## tetragonal Al3 B2 Ru4 (P4/mmm), Ga substituting for Al (Ga_Al) (next to 2 Al, 4 B and 8 Ru), 1-in-12 replacement
HSE06 hybrid DFT results
substitution energy: 1.39 eV

## Sr2TeBr2 (P-3m1), (11-20) surface, 9.5 Å film
TASK results
ionisation energy: 5.21 eV